Relaxed structures from a DFT study of these cases:
- P on Si's site with added H near the interface of HfO2/SiO2 on Si0.75Ge0.25(001) strained to Si
- P on Si's site near the interface of HfO2/SiO2 on Si0.75Ge0.25(001) strained to Si

They can include metastable forms and reference structures, such as a clean host or a free molecule. Learned potentials proposed many of the starting structures, and made any amorphous part.

A periodic cell (Ge22H5Hf33O130PSi99), relaxed in r2SCAN:
290
Lattice="10.8885 0 0 0 10.8885 0 1.0626 -0.3853 38.1647" pbc="T T T"
O 2.9 2.684 0.068
O 8.376 8.056 0.131
Si 4.09 3.799 0.225
Si 9.521 9.211 0.212
Si 1.638 1.684 0.318
Si 2.046 6.994 0.291
Si 4.132 9.314 0.28
Si 7.252 6.919 0.408
Si 7.545 1.738 0.481
Si 9.194 3.498 0.485
Si 0.297 8.072 1.498
Ge 2.877 10.87 1.526
Si 8.556 -0.017 1.632
Si 5.725 2.705 1.604
Si 3.114 5.432 1.634
Ge 5.644 8.111 1.642
Ge 8.353 5.316 1.726
Ge 0.119 2.679 1.766
Si 4.352 1.291 2.926
Ge 1.616 4.127 2.997
Si 9.868 6.707 2.953
Si 1.586 9.437 2.965
Ge 7.083 9.535 2.976
Si 6.976 4.007 3.126
Si 4.399 6.713 3.103
Si 9.824 1.207 3.168
Ge 2.995 2.647 4.35
Ge 8.467 8.073 4.345
Si 5.671 -0.043 4.368
Si 8.404 2.626 4.416
Si 0.259 5.421 4.429
Si 2.976 8.099 4.357
Si 5.719 5.379 4.511
Si 0.32 10.752 4.46
Si 7.042 1.279 5.745
Si 4.361 9.433 5.747
Si 1.66 1.266 5.791
Si 4.327 4.008 5.777
Si 9.799 3.997 5.766
Si 7.121 6.728 5.82
Si 1.634 6.754 5.75
Si 9.814 9.422 5.771
Si 0.272 2.627 7.138
Ge 5.676 2.618 7.141
Si 3.035 10.8 7.133
Ge 8.425 10.797 7.121
Ge 2.974 5.377 7.156
Si 8.503 5.377 7.173
Ge 0.257 8.047 7.17
Si 5.731 8.082 7.156
Si 4.373 1.209 8.544
Si 9.815 1.262 8.514
Si 1.614 3.978 8.528
Ge 7.065 4.038 8.518
Si 4.374 6.721 8.542
Si 7.104 9.413 8.537
Ge 1.648 9.458 8.545
Si 9.837 6.688 8.62
Si 2.98 2.583 9.828
Ge 8.432 2.611 9.904
Si 5.704 5.383 9.931
Si 8.458 8.076 9.936
Si 5.759 10.75 9.907
Si 11.112 10.772 9.915
Si 0.355 5.341 9.981
Ge 3.052 8.093 9.982
Si 1.626 1.233 11.18
Si 4.375 3.874 11.193
Si 9.795 4.005 11.242
Si 7.12 1.171 11.3
Si 7.007 6.818 11.273
Si 4.497 9.411 11.344
Si 1.728 6.705 11.416
Si 9.831 9.398 11.373
Ge 11.089 2.533 12.54
Ge 3.044 -0.063 12.57
Si 5.726 2.521 12.598
Ge 8.413 5.433 12.566
Si 8.447 -0.129 12.75
Si 3.128 5.206 12.656
Si 11.2 8.039 12.797
Ge 5.63 7.955 12.891
Si 6.951 4.074 13.841
Ge 1.533 3.988 13.877
Si 1.845 9.374 14.025
Si 9.787 1.234 14.081
Si 4.327 1.308 14.069
Si 9.644 6.78 14.122
P 4.909 5.327 14.214
Ge 7.048 9.516 14.236
H 4.41 4.197 14.936
Si 2.649 2.465 15.243
Si 10.86 5.15 15.209
Si 0.63 0.068 15.326
Si 8.597 2.945 15.287
Si 5.203 10.505 15.44
Si 8.096 7.881 15.637
O 1.645 1.277 15.748
O 9.751 4.026 15.749
Si 3.537 8.741 15.685
Si 5.071 6.831 15.874
O 6.694 7.081 15.997
H 0.762 5.706 16.326
O 7.964 2.272 16.634
O 3.008 3.292 16.604
H 5.595 0.126 16.787
O 11.202 10.229 16.762
O 8.835 8.08 17.101
O 2.585 8.791 17.062
O 4.734 5.964 17.215
O 6.319 3.844 17.832
Si 1.259 9.392 17.8
Si 7.637 2.902 18.098
Si 2.501 3.383 18.14
O 9.973 5.93 18.112
O 0.956 3.945 18.218
Si 5.137 4.863 18.322
Si 9.732 7.515 18.338
O 11.183 8.229 18.383
O 9.057 3.559 18.592
O 2.605 1.906 18.766
O 3.711 4.245 18.829
Si 10.393 4.504 18.773
O 1.795 10.298 19.022
O 7.154 1.776 19.148
O 5.852 5.625 19.55
Si 1.972 0.829 19.774
O 8.94 7.762 19.766
O 11.389 1.42 20.138
O 6.562 10.241 20.135
O 10.618 4.751 20.344
Si 7.378 0.756 20.388
O 8.992 0.503 20.49
Si 6.32 5.257 21.046
O 2.862 0.662 21.104
Si 10.257 1.161 21.233
O 7.771 4.618 21.297
Si 9.152 8.065 21.352
Hf 5.952 8.919 21.455
O 5.233 4.209 21.67
O 6.324 6.751 21.712
O 10.341 9.023 21.656
O 6.972 1.351 21.826
O 3.218 5.836 21.831
Hf 9.671 4.562 22.002
O 9.942 2.527 22.116
O 4.112 8.318 22.062
O 9.278 6.678 22.247
O 7.815 8.673 22.17
O 1.508 7.775 22.296
O 2.786 3.225 22.378
Si 3.829 4.444 22.394
O 10.825 0.336 22.513
Si 2.97 7.265 22.531
O 5.348 10.359 22.744
Hf 3.092 1.11 23.01
O 11.249 4.908 23.309
Hf 11.508 9.303 23.258
Hf 7.533 6.722 23.501
O 2.501 10.028 23.46
Hf 6.516 0.937 23.717
O 4.848 2.05 23.789
O 1.491 1.865 23.88
O 3.772 4.694 24.042
O 6.423 5.093 23.986
O 8.81 4.941 24.121
Hf 10.35 1.594 24.152
O 8.334 2.049 24.187
O 3.296 7.286 24.206
O 5.838 7.694 24.235
Hf 1.779 3.889 24.341
Hf 4.388 9.259 24.283
O 11.413 7.893 24.798
O 10.587 -0.242 24.906
Hf 10.379 6.102 24.902
O 8.685 7.525 24.962
O 6.166 10.216 25.056
O 3.661 0.403 25.216
Hf 7.449 3.683 25.18
Hf 4.998 5.998 25.158
O 10.942 3.148 25.428
O 1.33 5.546 25.635
O 6.527 1.733 25.737
Hf 4.501 2.261 25.925
O 2.661 3.056 26.052
O 5.539 4.079 26.09
Hf 2.107 7.378 26.159
O 3.673 8.831 26.187
O 6.666 6.308 26.496
O 3.71 6.089 26.671
O 8.553 9.814 26.696
O 9.742 6.044 26.778
Hf 6.76 -0.21 26.926
O 1.409 0.818 27.008
Hf 8.251 7.633 26.959
O 1.231 9.158 27.03
Hf 10.473 10.459 26.951
O 7.954 3.798 27.071
Hf 2.972 10.517 27.07
O 9.88 1.496 27.178
Hf 0.893 2.758 27.315
O 4.655 0.9 27.519
O 6.451 8.84 27.717
Hf 6.468 4.944 28.061
O 1.897 6.946 28.23
O 9.921 7.984 28.2
O 7.235 1.158 28.357
O 10.348 3.948 28.364
Hf 8.836 2.527 28.537
O 2.205 3.828 28.47
O 4.872 3.66 28.587
Hf 3.32 5.519 28.643
O 7.977 6.201 28.723
Hf 9.909 5.886 28.917
O 5.178 6.403 29.007
O 2.728 9.752 29.025
O 10.585 10.372 29.035
Hf 11.676 8.543 29.14
Hf 5.571 1.898 29.371
O 0.897 1.901 29.504
O 7.264 3.496 29.568
Hf 5.736 8.34 29.552
O 5.382 10.492 29.818
O 3.7 1.52 30.053
Hf 2.339 2.992 30.347
O 11.034 6.957 30.275
O 9.248 1.904 30.428
O 2.886 5.13 30.534
O 7.351 8.205 30.53
Hf 10.876 0.517 30.742
Hf 3.579 10.373 30.677
O 9.51 4.679 30.905
O 4.37 8.476 31.043
O 0.885 9.378 31.047
O 5.83 2.511 31.397
Hf 7.906 3.254 31.557
O 1.923 0.863 31.757
O 1.037 3.7 31.802
Si 10.555 4.508 32.116
Si 7.684 8.415 32.097
O 3.485 3.391 32.222
O 7.053 4.94 32.23
Hf 11.139 7.877 32.301
O 9.857 0.105 32.425
O 2.369 7.219 32.419
O 9.147 7.861 32.367
O 7.432 9.967 32.449
Hf 2.491 5.191 32.61
Si 4.809 2.605 32.671
O 7.783 1.715 32.79
O 11.21 5.82 32.782
O 6.478 7.603 32.922
O 3.188 9.839 32.854
O 4.237 1.119 33.031
Si 8.383 0.252 33.067
Si 2.725 0.477 33.142
O 4.706 5.95 33.094
Hf 4.029 7.954 33.122
O 9.748 3.575 33.212
Si 6.355 5.947 33.249
O 5.428 3.309 34.005
O 11.188 8.707 34.101
O 1.906 0.77 34.463
O 2.428 5.167 34.568
O 8.253 0.043 34.687
O 7.172 5.836 34.658
Si 9.973 3.413 34.875
O 3.399 7.585 34.977
O 11.503 2.868 35.214
O 8.786 2.479 35.417
O 9.63 4.891 35.414
O 9.253 7.447 35.402
O 3.483 2.525 35.482
Si 5.112 2.772 35.53
Si 10.755 8.107 35.527
Si 1.951 1.944 35.589
Si 8.481 6.037 35.614
Si 2.432 6.411 35.599
Si 7.803 1.21 35.708
O 6.191 1.537 35.657
O 11.813 6.936 35.88
O 5.461 3.754 36.786
O 10.831 9.172 36.782
O 1.872 1.234 37.043
O 2.851 5.815 37.056
O 7.876 5.94 37.117
O 8.136 0.721 37.202
H 5.856 9.495 37.239
H 10.755 3.553 37.334
O 4.089 7.823 37.967

A periodic cell (Ge22H5Hf33O130PSi99, charge -2), relaxed in r2SCAN:
290
Lattice="10.8885 0 0 0 10.8885 0 1.0626 -0.3853 38.1647" pbc="T T T"
O 2.867 2.694 0.042
O 8.339 8.067 0.104
Si 4.056 3.808 0.232
Si 9.487 9.22 0.217
Si 1.609 1.693 0.325
Si 2.006 7.006 0.298
Si 4.091 9.323 0.285
Si 7.219 6.931 0.413
Si 7.509 1.748 0.49
Si 9.156 3.508 0.489
Ge 2.842 -0.009 1.538
Si 0.259 8.082 1.506
Si 8.516 -0.01 1.636
Si 5.687 2.713 1.61
Si 3.069 5.442 1.634
Ge 5.605 8.121 1.643
Ge 8.318 5.328 1.731
Ge 0.085 2.691 1.766
Si 4.315 1.303 2.94
Ge 1.581 4.136 3.005
Si 9.83 6.719 2.965
Si 1.546 9.449 2.976
Ge 7.043 9.543 2.982
Si 6.938 4.018 3.132
Si 4.349 6.727 3.104
Si 9.787 1.219 3.17
Si 5.635 -0.034 4.38
Si 8.367 2.635 4.425
Ge 2.957 2.658 4.364
Si 0.225 5.433 4.438
Si 2.934 8.114 4.375
Ge 8.425 8.083 4.356
Si 5.664 5.39 4.504
Si 0.278 10.766 4.467
Si 1.617 1.28 5.802
Si 7.005 1.287 5.76
Si 4.289 4.022 5.792
Si 9.762 4.011 5.775
Si 7.054 6.74 5.811
Si 1.592 6.766 5.769
Si 9.773 9.435 5.78
Si 4.318 9.454 5.767
Si 8.434 5.393 7.149
Ge 8.388 10.803 7.142
Si 2.995 -0.058 7.155
Si 0.241 2.645 7.156
Ge 5.641 2.63 7.155
Ge 2.939 5.39 7.176
Ge 0.205 8.062 7.184
Si 5.682 8.092 7.171
Si 9.787 1.271 8.53
Ge 7.042 4.044 8.529
Si 4.329 1.249 8.579
Si 1.581 3.993 8.554
Si 4.337 6.731 8.573
Si 9.744 6.692 8.594
Si 7.06 9.416 8.557
Ge 1.619 9.465 8.55
Ge 8.406 2.616 9.924
Si 2.983 2.654 9.9
Si 5.677 5.376 9.943
Si 11.145 5.366 9.929
Si 5.716 10.764 9.915
Si 11.093 10.786 9.922
Ge 2.975 8.08 10.002
Si 8.399 8.07 9.968
Si 1.604 1.262 11.186
Si 7.07 1.193 11.314
Si 4.338 3.987 11.305
Si 9.771 4.018 11.255
Si 6.95 6.791 11.319
Si 4.452 9.413 11.334
Si 1.596 6.663 11.374
Si 9.795 9.416 11.374
Ge 3.028 -0.05 12.564
Si 5.731 2.574 12.635
Ge 11.117 2.585 12.564
Ge 8.387 5.406 12.603
Si 8.427 -0.108 12.738
Si 3.225 5.526 12.718
Si 11.162 8.044 12.77
Ge 5.485 7.9 12.894
Ge 1.65 4.076 13.793
Si 7.09 3.962 13.97
Si 1.887 9.316 14.006
Si 9.863 1.168 14.062
Si 4.348 1.291 14.064
Si 9.67 6.744 14.129
Ge 7.048 9.471 14.178
P 5.109 5.101 14.333
Si 2.661 2.481 15.179
H 4.605 4.074 15.172
Si 10.945 5.118 15.186
Si 0.7 0.023 15.276
Si 8.768 2.86 15.292
Si 5.229 10.462 15.409
Si 8.141 7.886 15.613
Si 3.596 8.666 15.632
O 1.642 1.299 15.685
O 9.895 3.965 15.801
Si 5.154 6.766 15.834
O 6.751 7.115 16.055
H 0.823 5.722 16.303
O 3.006 3.279 16.577
O 8.088 2.228 16.658
H 5.618 0.085 16.76
O 11.281 10.231 16.752
O 2.644 8.746 17.036
O 8.9 8.107 17.087
O 4.794 5.988 17.246
O 6.378 3.821 17.817
Si 1.332 9.369 17.762
Si 7.702 2.888 18.076
Si 2.543 3.37 18.11
O 10.019 5.937 18.111
O 1.005 3.943 18.251
Si 5.191 4.842 18.292
Si 9.787 7.527 18.308
O 11.239 8.233 18.391
O 9.094 3.567 18.631
O 2.645 1.898 18.759
O 3.769 4.211 18.805
Si 10.436 4.509 18.757
O 1.873 10.268 19.006
O 7.207 1.776 19.152
O 5.902 5.571 19.554
Si 2.017 0.805 19.741
O 8.991 7.755 19.756
O 11.425 1.381 20.115
O 6.594 10.232 20.13
O 10.647 4.766 20.343
Si 7.415 0.746 20.373
O 9.025 0.473 20.504
O 2.891 0.659 21.096
Si 6.333 5.223 21.05
Si 10.3 1.14 21.214
Si 9.177 8.043 21.338
O 7.785 4.603 21.356
Hf 5.972 8.895 21.42
O 5.245 4.18 21.685
O 6.318 6.72 21.717
O 10.344 9.017 21.685
O 7.005 1.338 21.817
O 3.237 5.822 21.841
Hf 9.703 4.549 21.982
O 9.981 2.509 22.101
O 4.13 8.308 22.073
O 7.824 8.634 22.148
O 9.307 6.663 22.25
O 1.524 7.763 22.3
O 2.784 3.219 22.381
Si 3.841 4.427 22.398
O 10.88 0.33 22.504
Si 2.987 7.254 22.533
O 5.401 10.322 22.728
Hf 3.102 1.103 22.995
O 11.262 4.898 23.315
Hf 11.528 9.296 23.257
Hf 7.545 6.693 23.479
O 2.526 10.019 23.453
Hf 6.544 0.922 23.696
O 4.872 2.03 23.76
O 1.51 1.858 23.895
O 6.431 5.073 24
Hf 10.368 1.589 24.13
O 3.788 4.669 24.052
O 8.822 4.932 24.131
O 8.354 2.042 24.18
O 3.308 7.269 24.209
O 5.854 7.672 24.238
Hf 1.791 3.878 24.347
Hf 4.412 9.245 24.267
O 11.424 7.89 24.801
O 10.595 -0.244 24.9
Hf 10.387 6.099 24.893
O 8.685 7.516 24.951
O 6.169 10.208 25.056
O 3.669 0.4 25.21
Hf 7.462 3.67 25.178
Hf 5.009 5.991 25.162
O 10.947 3.137 25.428
O 1.334 5.543 25.638
O 6.538 1.729 25.722
Hf 4.499 2.255 25.882
O 2.662 3.058 26.07
O 5.549 4.073 26.113
Hf 2.116 7.376 26.16
O 3.681 8.825 26.18
O 6.665 6.317 26.505
O 3.717 6.084 26.675
O 8.555 9.818 26.689
O 9.748 6.049 26.772
Hf 6.755 -0.201 26.918
Hf 8.254 7.638 26.944
Hf 10.477 10.457 26.943
O 1.411 0.816 27.011
O 1.238 9.16 27.026
O 7.96 3.801 27.073
Hf 2.986 10.522 27.053
O 9.883 1.493 27.186
Hf 0.896 2.755 27.312
O 4.671 0.921 27.512
O 6.46 8.846 27.718
Hf 6.47 4.95 28.06
O 1.903 6.949 28.23
O 9.928 7.993 28.187
O 7.237 1.166 28.356
O 10.35 3.952 28.362
Hf 8.837 2.531 28.532
O 2.195 3.837 28.476
O 4.856 3.711 28.633
Hf 3.334 5.516 28.647
O 7.984 6.204 28.721
Hf 9.914 5.892 28.904
O 5.182 6.422 29.01
O 2.73 9.757 29.022
O 10.586 10.374 29.033
Hf 11.682 8.547 29.134
Hf 5.562 1.912 29.351
O 0.893 1.905 29.505
Hf 5.732 8.355 29.544
O 7.261 3.499 29.564
O 5.38 10.507 29.816
O 3.693 1.53 30.042
Hf 2.334 3.001 30.344
O 11.03 6.964 30.269
O 9.247 1.909 30.427
O 2.872 5.145 30.536
O 7.346 8.215 30.524
Hf 10.871 0.521 30.737
Hf 3.576 10.384 30.672
O 9.504 4.684 30.899
O 4.368 8.49 31.042
O 0.882 9.383 31.046
O 5.821 2.52 31.391
Hf 7.898 3.259 31.55
O 1.918 0.868 31.75
O 1.028 3.703 31.801
Si 10.545 4.512 32.113
Si 7.677 8.418 32.091
O 3.477 3.398 32.216
O 7.042 4.947 32.221
Hf 11.132 7.885 32.298
O 9.849 0.109 32.421
O 2.358 7.227 32.415
O 9.139 7.862 32.357
O 7.427 9.969 32.447
Hf 2.48 5.197 32.608
Si 4.802 2.613 32.666
O 7.773 1.716 32.778
O 11.202 5.825 32.775
O 6.47 7.607 32.915
O 3.18 9.846 32.852
O 4.229 1.125 33.02
Si 8.376 0.257 33.065
Si 2.717 0.484 33.138
O 4.696 5.957 33.086
Hf 4.019 7.961 33.118
O 9.734 3.582 33.207
Si 6.345 5.951 33.243
O 5.415 3.318 34.001
O 11.164 8.721 34.093
O 1.892 0.777 34.454
O 2.422 5.179 34.563
O 8.239 0.053 34.682
O 7.158 5.84 34.651
Si 9.957 3.421 34.874
O 3.386 7.594 34.968
O 11.487 2.875 35.199
O 8.764 2.487 35.4
O 9.612 4.901 35.404
O 9.232 7.454 35.385
O 3.465 2.53 35.462
Si 5.093 2.78 35.53
Si 10.732 8.119 35.523
O 6.172 1.542 35.64
Si 1.934 1.949 35.588
Si 8.463 6.046 35.616
Si 2.416 6.422 35.598
Si 7.784 1.218 35.708
O 11.792 6.944 35.85
O 5.439 3.76 36.782
O 10.809 9.176 36.777
O 1.851 1.238 37.034
O 2.821 5.828 37.052
O 7.853 5.948 37.11
O 8.114 0.733 37.197
H 5.807 9.504 37.236
H 10.7 3.548 37.325
O 4.046 7.836 37.958

A periodic cell (Ge22H5Hf33O130PSi99, charge -1, net moment 1 μB), relaxed in r2SCAN:
290
Lattice="10.8885 0 0 0 10.8885 0 1.0626 -0.3853 38.1647" pbc="T T T"
O 2.883 2.691 0.051
O 8.356 8.063 0.113
Si 4.073 3.804 0.231
Si 9.503 9.216 0.216
Si 1.623 1.69 0.323
Si 2.025 7.001 0.298
Si 4.11 9.32 0.284
Si 7.235 6.926 0.412
Si 7.527 1.744 0.488
Si 9.174 3.505 0.489
Ge 2.858 -0.013 1.534
Si 0.277 8.078 1.504
Si 8.535 -0.013 1.636
Si 5.705 2.709 1.609
Si 3.091 5.438 1.637
Ge 5.624 8.118 1.643
Ge 8.334 5.324 1.73
Ge 0.102 2.687 1.767
Si 4.332 1.298 2.936
Ge 1.597 4.133 3.004
Si 9.847 6.715 2.962
Si 1.564 9.445 2.973
Ge 7.062 9.541 2.982
Si 6.955 4.014 3.131
Si 4.373 6.723 3.105
Si 9.804 1.215 3.171
Si 5.652 -0.036 4.377
Si 8.384 2.632 4.423
Ge 2.974 2.655 4.36
Si 0.24 5.429 4.436
Si 2.953 8.108 4.368
Ge 8.444 8.08 4.354
Si 5.689 5.388 4.509
Si 0.296 10.761 4.466
Si 1.635 1.275 5.8
Si 7.021 1.287 5.756
Si 4.305 4.02 5.786
Si 9.777 4.007 5.773
Si 7.084 6.737 5.819
Si 1.61 6.763 5.763
Si 4.337 9.446 5.76
Si 9.791 9.432 5.779
Si 3.012 -0.071 7.147
Ge 5.656 2.631 7.149
Ge 8.402 10.802 7.135
Si 0.253 2.639 7.15
Ge 2.953 5.387 7.169
Si 8.465 5.388 7.164
Ge 0.229 8.058 7.181
Si 5.703 8.09 7.168
Si 9.796 1.27 8.525
Si 1.594 3.99 8.544
Ge 7.05 4.046 8.529
Si 4.349 1.234 8.56
Si 4.351 6.729 8.563
Si 9.786 6.694 8.609
Si 7.078 9.417 8.553
Ge 1.632 9.464 8.552
Si 2.979 2.62 9.863
Ge 8.415 2.618 9.917
Si 5.687 5.385 9.945
Si 5.736 10.768 9.91
Si 11.098 10.782 9.92
Si 0.298 5.357 9.957
Ge 3.014 8.092 9.999
Si 8.422 8.073 9.959
Si 1.608 1.252 11.183
Si 7.089 1.192 11.313
Si 4.353 3.93 11.252
Si 9.772 4.019 11.254
Si 6.973 6.809 11.309
Si 4.475 9.428 11.339
Si 1.645 6.696 11.394
Si 9.805 9.413 11.377
Ge 11.093 2.559 12.549
Ge 3.029 -0.051 12.566
Si 5.732 2.558 12.629
Ge 8.385 5.413 12.596
Si 8.437 -0.109 12.746
Si 3.146 5.354 12.675
Si 11.171 8.049 12.79
Ge 5.562 7.958 12.896
Ge 1.581 4.02 13.84
Si 7.02 4.015 13.945
Si 1.869 9.344 14.016
Si 9.837 1.195 14.078
Si 4.337 1.299 14.064
Si 9.652 6.758 14.126
P 4.989 5.237 14.23
Ge 7.053 9.504 14.211
H 4.462 4.152 14.989
Si 2.657 2.467 15.213
Si 10.899 5.131 15.201
Si 0.672 0.039 15.298
Si 8.695 2.891 15.287
Si 5.212 10.483 15.425
Si 8.113 7.879 15.621
O 1.649 1.282 15.727
Si 3.564 8.701 15.656
O 9.828 3.991 15.789
Si 5.102 6.796 15.836
O 6.713 7.098 16.017
H 0.792 5.717 16.313
O 8.038 2.24 16.649
O 3.014 3.283 16.591
H 5.594 0.11 16.775
O 11.238 10.226 16.755
O 8.858 8.087 17.096
O 2.615 8.769 17.052
O 4.765 5.958 17.21
O 6.357 3.827 17.829
Si 1.292 9.378 17.777
Si 7.678 2.889 18.084
Si 2.528 3.375 18.123
O 9.995 5.931 18.116
O 0.987 3.944 18.236
Si 5.168 4.848 18.297
Si 9.756 7.518 18.32
O 11.207 8.229 18.386
O 9.082 3.556 18.62
O 2.627 1.9 18.762
O 3.747 4.224 18.819
Si 10.418 4.503 18.762
O 1.825 10.28 19.016
O 7.185 1.774 19.153
O 5.876 5.602 19.543
Si 1.992 0.815 19.752
O 8.965 7.758 19.763
O 11.406 1.404 20.125
O 6.579 10.236 20.137
O 10.638 4.755 20.343
Si 7.398 0.751 20.382
O 9.008 0.483 20.506
Si 6.326 5.242 21.038
O 2.872 0.658 21.098
Si 10.281 1.151 21.223
O 7.779 4.616 21.325
Si 9.165 8.054 21.344
Hf 5.964 8.905 21.437
O 5.241 4.197 21.673
O 6.32 6.736 21.711
O 10.34 9.022 21.676
O 6.986 1.345 21.824
O 3.227 5.83 21.833
Hf 9.689 4.556 21.985
O 9.962 2.517 22.111
O 4.122 8.314 22.074
O 9.296 6.671 22.25
O 7.819 8.652 22.161
O 1.517 7.77 22.298
O 2.788 3.222 22.378
Si 3.836 4.437 22.391
O 10.861 0.335 22.508
Si 2.979 7.259 22.531
O 5.369 10.344 22.737
Hf 3.096 1.105 22.995
O 11.257 4.902 23.311
Hf 11.519 9.3 23.258
Hf 7.541 6.704 23.485
O 2.516 10.023 23.46
Hf 6.526 0.93 23.705
O 4.855 2.039 23.779
O 1.505 1.862 23.887
O 3.781 4.684 24.042
O 6.429 5.08 23.992
Hf 10.362 1.593 24.138
O 8.818 4.935 24.126
O 8.345 2.042 24.185
O 3.302 7.277 24.208
O 5.847 7.68 24.236
Hf 1.788 3.884 24.341
Hf 4.402 9.248 24.272
O 11.419 7.891 24.8
O 10.59 -0.242 24.902
Hf 10.384 6.1 24.895
O 8.684 7.517 24.955
O 6.173 10.21 25.053
O 3.668 0.4 25.218
Hf 7.461 3.676 25.178
Hf 5.005 5.992 25.157
O 10.949 3.141 25.428
O 1.333 5.543 25.636
O 6.535 1.727 25.731
Hf 4.507 2.256 25.911
O 2.669 3.053 26.055
O 5.548 4.072 26.097
Hf 2.114 7.375 26.156
O 3.679 8.828 26.182
O 6.667 6.31 26.501
O 3.716 6.084 26.67
O 8.559 9.812 26.692
O 9.746 6.045 26.773
Hf 6.768 -0.207 26.919
Hf 10.48 10.457 26.945
O 1.414 0.815 27.006
Hf 8.255 7.63 26.95
O 1.238 9.157 27.027
O 7.96 3.797 27.072
Hf 2.98 10.516 27.062
O 9.885 1.492 27.182
Hf 0.898 2.755 27.312
O 4.66 0.906 27.517
O 6.453 8.846 27.715
Hf 6.472 4.943 28.06
O 1.904 6.947 28.228
O 9.927 7.985 28.194
O 7.238 1.16 28.356
O 10.353 3.948 28.361
Hf 8.841 2.528 28.536
O 2.206 3.829 28.47
O 4.873 3.671 28.598
Hf 3.328 5.517 28.643
O 7.983 6.2 28.721
Hf 9.914 5.887 28.912
O 5.182 6.407 29.007
O 2.734 9.753 29.023
O 10.589 10.371 29.032
Hf 11.681 8.543 29.137
Hf 5.572 1.901 29.369
O 0.899 1.901 29.502
Hf 5.734 8.346 29.547
O 7.267 3.495 29.567
O 5.384 10.5 29.821
O 3.7 1.524 30.05
Hf 2.339 2.995 30.346
O 11.038 6.958 30.27
O 9.252 1.906 30.427
O 2.885 5.133 30.532
O 7.35 8.208 30.524
Hf 10.877 0.517 30.74
Hf 3.579 10.377 30.677
O 9.511 4.682 30.899
O 4.37 8.481 31.04
O 0.886 9.379 31.045
O 5.828 2.516 31.395
Hf 7.906 3.257 31.556
O 1.923 0.864 31.753
O 1.034 3.701 31.799
Si 10.553 4.51 32.113
Si 7.683 8.415 32.091
O 3.482 3.393 32.22
O 7.05 4.943 32.224
Hf 11.139 7.88 32.302
O 9.856 0.105 32.422
O 2.367 7.222 32.415
O 9.146 7.859 32.356
O 7.434 9.966 32.445
Hf 2.489 5.193 32.611
Si 4.808 2.608 32.671
O 7.781 1.713 32.78
O 11.209 5.822 32.777
O 6.477 7.604 32.916
O 3.185 9.841 32.852
O 4.236 1.12 33.023
Si 8.382 0.252 33.066
Si 2.723 0.48 33.141
O 4.704 5.952 33.088
Hf 4.026 7.956 33.122
O 9.741 3.579 33.206
Si 6.353 5.948 33.246
O 5.423 3.313 34.004
O 11.176 8.715 34.096
O 1.9 0.773 34.458
O 2.428 5.174 34.565
O 8.246 0.047 34.684
O 7.167 5.838 34.653
Si 9.966 3.416 34.874
O 3.394 7.589 34.971
O 11.496 2.871 35.202
O 8.775 2.482 35.403
O 9.622 4.896 35.406
O 9.243 7.45 35.39
O 3.475 2.527 35.468
Si 5.104 2.775 35.533
Si 10.744 8.114 35.526
O 6.182 1.538 35.646
Si 1.944 1.946 35.589
Si 8.473 6.042 35.616
Si 2.425 6.416 35.6
Si 7.795 1.213 35.709
O 11.802 6.939 35.86
O 5.451 3.757 36.785
O 10.822 9.174 36.779
O 1.862 1.237 37.038
O 2.835 5.823 37.055
O 7.866 5.944 37.113
O 8.127 0.729 37.199
H 5.829 9.5 37.238
H 10.724 3.547 37.328
O 4.066 7.83 37.963
